First-principles data

- Cu4Mg2Ca in I4/mcm: r2SCAN ΔHf -0.08 eV/atom